Simulation summary

1. hydroxylated alpha-phase Al2O3 (0001) with 15.3 × 10¹⁴ bridging OH groups per cm², Cl atom (in CH3AlClO3; bonded to Al; accepting 2 H bonds from O) of the adsorbed product of the step O-AlMeCl* + O3 → O-AlCl(CH2-OOOH)* (earlier: AlMe2Cl monomer binds at O-H and loses Me as CH4), coverage 0.73 per nm²: PBEsol ΔSCF on r²SCAN+rVV10 geometries (remark: its lab check passed, but had no case like this; the product may have lower forms) Cl 2p3/2 binding energy (referenced to the vacuum level of the adsorbate-free surface, calibrated to one measured line) 202.36 eV
2. gas-phase protolysis Ru(dmpd)2 + N2H4 → Ru(NH2NH)(dmpd) + Hdmpd, Hdmpd: 2,4-dimethyl-1,3-pentadiene, dmpd: 2,4-dimethylpentadienyl: transition-state theory with Eckart tunneling on ωB97M-V//ωB97X-D3(BJ) (remark: this method missed its lab check on rates) log₁₀ of the second-order rate constant (cm³ molecule⁻¹ s⁻¹) in the infinite-pressure limit at 100 °C -25.4, log₁₀ of the second-order rate constant (cm³ molecule⁻¹ s⁻¹) in the infinite-pressure limit at 200 °C -23.1, log₁₀ of the second-order rate constant (cm³ molecule⁻¹ s⁻¹) in the infinite-pressure limit at 300 °C -21.6, log₁₀ of the second-order rate constant (cm³ molecule⁻¹ s⁻¹) in the infinite-pressure limit at 400 °C -20.5
3. fluorinated m-HfO2(001), 7.6 F nm⁻² in bridging sites, recoil ejection of O from the surface, kick 50° from the outward normal at a random open azimuth to the O atom, which has 2 O-Hf bonds to the surface and lies 0.21 Å below the highest atom, 1.06 nm² cell at 0 K: DFT (r2SCAN) (remark: not checked against measurements) neutral O removal energy at frozen geometry 9.79 eV
4. monoclinic HfO2, space group P21/c, with Sr on 3.12% and W on 3.12% of cation sites, stress-free, one quasi-random Hf30SrWO64 cell: DFT-LDA (remark: not checked against measurements) smallest pseudocubic lattice constant 5.061 angstrom, median of the three pseudocubic lattice parameters 5.154 angstrom, longest pseudocubic axis 5.211 angstrom
5. bare RuAl(110), C atom (bonded to H, C and 2 Co, and to Al of the surface) of intact adsorbed dicobalt hexacarbonyl tert-butylacetylene, coverage 1.00 per nm²: PBEsol ΔSCF on r²SCAN+rVV10 geometries (remark: its lab check passed, but had no case like this; partly dissociated, with a bond stretched by over 18%; at best metastable, as a reacted form is lower) C 1s binding energy (referenced to the Fermi level, calibrated to one measured line) 284.16 eV
6. free-standing rutile (P42/mnm) TiO2(110) slab with 6 cation layers, 2×1 cell, bare, doped with 1 Mg for Ti and 1 O vacancy per 38 Å² cell, dopants in the outermost cation layer: r²SCAN+rVV10 (remark: this method missed its lab check) E_seg (vs. film center, < 0 favorable) -0.507 eV per Mg
7. In-Zn-O in the amorphous phase (In:Zn at. ratio 1:3), Zn atom (bonded to 4 O; 3.77 Å from the defect) at an O vacancy (charge +2; the missing O was bonded to 1 In and 3 Zn; nearest metals Zn at 2.1 Å, Zn at 2.1 Å, In at 2.5 Å, Zn at 2.8 Å and In at 3.3 Å): HSE06 on r²SCAN geometries (remark: such values missed their lab check; a learned potential made the glass) C_Q(⁶⁷Zn) -26.5 MHz
8. H_i in low-density a-InGaZnO4 (ρ = 5.24 g/cm³), 168-atom sample no. 2, Fermi level at the conduction band minimum, against ½H2: HISS (remark: a learned potential made the glass; not checked against measurements) formation energy at the most stable site in charge state +1 -0.46 eV
9. vitreous Y2O3, one H2 molecule, at one cell's lowest site, centred 1.55 Å from the nearest atom of the undisturbed glass, closest contact H to O 2.40 Å, at rest: r²SCAN+rVV10 (remark: a learned potential made the glass; bonds of the glass change; for the intact gas, which may also react with the glass) highest harmonic vibrational wavenumber of the guest in the rigid glass 4060 cm^-1, 2nd highest harmonic frequency from the guest-only partial Hessian 890 cm^-1, harmonic wavenumber ν̃ of the 3rd highest guest mode in a rigid glass matrix 630 cm^-1, 4th highest harmonic vibrational wavenumber of the guest in the rigid glass 550 cm^-1, 5th highest harmonic vibrational wavenumber of the guest in the rigid glass 480 cm^-1, 6th highest harmonic vibrational wavenumber of the guest in the rigid glass 360 cm^-1
10. BaZrO3 (perovskite, 8 f.u.) with 1 Bi-for-Ba and 1 Li-for-Ba substitutions, lowest arrangement found, stress-free, space group P4mm, pseudocubic axes a ≤ b ≤ c: DFT (PBEsol) (remark: not checked against measurements) length of lattice vector a 4.167 angstrom, cell parameter along the b axis 4.167 angstrom, unit-cell edge length c 4.175 angstrom, volume per formula unit 72.49 Å^3, average bond angle at anions shared by neighboring octahedra 167.6 °
11. zinc blende ZnS, N_{S} center, net spin 1 μB at charge +2 and 0 μB at charge +1: DFT (r2SCAN) (remark: it has rearranged away from the named sites; one charge would lose its carrier to a band; this method missed its lab check) ε(2+/+) − Ev -0.35 eV, Ec − ε(2+/+) 3.06 eV
12. surface reaction NH2* + O* → NH* + OH* on the Al-terminated Ni2Al3(10-11) surface: r²SCAN+rVV10//rev-vdW-DF2 (remark: the same calculation in rev-vdW-DF2 missed its lab check) activation energy Ea (reference: reactants adsorbed separately) 1.26 eV
13. alpha-CaF2, Ga_{i} center, in the lowest form on its migration path: hybrid DFT (HSE06) (remark: a rival form or path lies close; not checked against measurements) triply degenerate eigenvalue of the elastic dipole tensor (q = +1, EF = Ev, > 0 for dilatation of the crystal) 11.2 eV
14. monoclinic ZrO2 (P21/c), Ga on Zr's site next to Ta on Zr's site, charge 0: DFT (r2SCAN) (remark: such values missed their lab check) initial-state O 1s BE shift vs. pristine bulk (one atom at 3.0 Å from the defect center, lower-valued of 2 distinct environments there) -0.11 eV, initial-state chemical shift of the oxygen 1s binding energy, referenced to the perfect lattice, for the atom with the higher value of 2 distinct kinds lying 3.0 Å from the centre of the defect 0.31 eV, initial-state O 1s BE shift vs. pristine bulk (one atom at 3.2 Å from the defect center, lower-valued of 2 distinct environments there) -0.15 eV, initial-state chemical shift of the oxygen 1s binding energy, referenced to the perfect lattice, for the atom with the higher value of 2 distinct kinds lying 3.2 Å from the centre of the defect 0.14 eV, O 1s binding energy shift relative to defect-free bulk in the initial-state approximation (single atom 3.8 Å from the defect centre) 0.23 eV, O 1s binding energy shift relative to defect-free bulk in the initial-state approximation (single atom 3.9 Å from the defect centre) -0.18 eV
15. OH-terminated β-Ga2O3(010) with 5.8 terminal and 5.8 bridging hydroxyls per nm², C atom (in CH3O; bonded to 3 H and O) of the adsorbed product of the step OH* + MeOH → OMe* + H2O, coverage 0.73 per nm²: PBEsol ΔSCF on r²SCAN+rVV10 geometries (remark: not checked against measurements; the product may have lower forms) C 1s core-level shift (CLS) with respect to carbon bonded to 3 H and one O in the free methanol molecule -1.67 eV
16. In-Ga-O in the amorphous phase (In:Ga at. ratio 1:2), O atom (bonded to 3 Ga; 3.70 Å from the defect) at interstitial H (charge -1; as a hydroxyl; nearest metals Ga at 2.4 Å, Ga at 2.6 Å, In at 2.6 Å, Ga at 2.7 Å and In at 3.0 Å): DFT (r2SCAN) (remark: not checked against measurements; a learned potential made the glass; metals trap two of the electrons, and in HSE06 such forms are almost never as stable as charge +1; without the cell's charged background, about 0.2 eV higher per unit of positive charge; with the core hole its sign may differ) ΔEB(O 1s, initial state) with respect to the pristine-film O average 0.32 eV, ΔEB(O 1s, initial state) with respect to the same site in the defect-free cell 0.04 eV
17. β-Si3N4(10-10) covered with NH2 (4.5 nm⁻²) and NH (4.5 nm⁻²), band of the antisymmetric N-H stretch of hydrogen-bonded NH2 bonded to Si (one mode per cell) at the reacting site after the step N-H* + SiMe3(NMe2) → N-SiMe3* + HNMe2, 1.3 nm² cell: r²SCAN+rVV10 (remark: the product may have lower forms) mean length of the bonds involved in the stretch 1.013 angstrom, bond-projected interatomic force constant in Cartesian coordinates 40.8 eV/Å², H-bond contact distance between H and C 2.39 angstrom
18. gaseous Ru(cod)(CO)2, name: dicarbonyl(1,5-cyclooctadiene)ruthenium: G0W0@ωB97X-D3(BJ)//ωB97X-D3(BJ) (remark: not checked against measurements) binding energy of the occupied level numbered 19 from the HOMO, degenerate sets counted once 16.7 eV, binding energy of the occupied level numbered 20 from the HOMO, degenerate sets counted once 17.4 eV, binding energy of the occupied level numbered 21 from the HOMO, degenerate sets counted once 18.0 eV, binding energy of the occupied level numbered 22 from the HOMO, degenerate sets counted once 18.3 eV, binding energy of the occupied level numbered 23 from the HOMO, degenerate sets counted once 19.7 eV, binding energy of the occupied level numbered 24 from the HOMO, degenerate sets counted once 21.7 eV
19. MgO (Fm-3m), Al on Mg's site next to interstitial H, charge 0, Cs symmetry, atom: the defect's H, with 4 Mg and 4 O as neighbours: DFT (r2SCAN) highest single-atom vibrational wavenumber with all other atoms frozen 1830 cm^-1, Einstein-oscillator wavenumber ν̃_E for one atom vibrating along its second-stiffest axis in an otherwise rigid lattice 1712 cm^-1, Einstein-oscillator wavenumber ν̃_E for one atom vibrating along its axis of smallest force constant in an otherwise rigid lattice 1464 cm^-1
20. ordered Hf0.5Zr0.5O2 (Pc, #7), (W_{Hf}–N_{O}) defect complex, polar orthorhombic phase, Hf and Zr in alternate (001) planes, charge 0, spin 1/2, on the O site with 2 Hf and 1 Zr at a mean 2.11 Å, about C1 symmetry, nucleus: N with 1 W at 1.77 Å, 1 Hf at 2.26 Å and 1 Zr at 2.33 Å, part of the defect, 1.77 Å from the atom with the most spin: r²SCAN on HSE06 geometries CQ(¹⁴N) -1.83 MHz, spin density integrated over the atom's Voronoi cell -0.041 electrons
21. (101)-oriented alpha-cristobalite SiO2 with 4.9 Q3 Si-OH surface sites per nm², band of the bend of OH bonded to Ru and Si (one mode per cell) at the reacting site before the step O-Ru(EtCp)* + N2H4 → O-Ru(NHNH2)* + EtCpH (earlier: Ru(EtCp)(dmpd) binds at O-H and loses dmpd as Hdmpd; dmpd = 2,4-dimethylpentadienyl), 1.6 nm² cell: r²SCAN+rVV10 (remark: not checked against measurements) IR intensity per cell with the field normal to the surface 8.7 km/mol
22. cassiterite (SnO2), Ir_{Sn} center, charge +1, spin 1, about D2h symmetry, nucleus: Sn with 6 O at 2.05 to 2.09 Å, 3.21 Å from the atom with the most spin, mean of 2 alike: DD-PBE0 on HSE06 geometries (remark: the isotropic part lacks core polarization) isotropic ¹¹⁹Sn hyperfine coupling constant A_iso 61.4 MHz, ¹¹⁹Sn dipolar hyperfine coupling T (A∥ = a_iso + 2T) 0.73 MHz
23. aqueous conversion of [Cr(C6H5O7)(OH)(H2O)2]⁻ (octahedral, quartet, ligand bound by 1 alcohol O and 2 carboxyl O, protonated at carboxyl O) to [Cr(C6H4O7)(H2O)3]⁻ (octahedral, quartet, ligand bound by 1 alcohol O and 2 carboxyl O), balanced by liquid water; ligand, in any protonation state: citrate: r²SCAN-D4/SMD//B3LYP-D4 with no outer waters (remark: not checked against measurements) standard free energy change ΔG° at 25 °C 19.5 kJ mol⁻¹
24. GaN in the P63mc structure containing 6.1×10²⁰ lead impurities per cubic centimeter on 1.39% of the gallium lattice positions, periodic array of neutral dopants, at the undoped r2SCAN lattice, no spin-orbit coupling: DFT (r2SCAN) (remark: not checked against measurements; its carriers are neither clearly free nor bound) doping-induced valence band edge shift (aligned at the host cores) -0.002 eV, Bloch character retained by the valence band edge 98 %, percentage contribution of lead to the valence band maximum (VBM) 0.3 %, spin splitting at the top of the valence band (E_minority − E_majority) 0.017 eV